Simulation summary

Formula, Symmetry, System, Method, "Shortest F–Hf separation, defect charge 0 [Å]", Displacement of F from the lattice site in charge state 0 [Å]
ordered Hf0.5Zr0.5O2, Cmmm, "F substituting for O, Wyckoff site 4g with 1 Hf and 2 Zr neighbors at an average distance of 2.10 Å", DFT (r2SCAN), 2.18, 0.05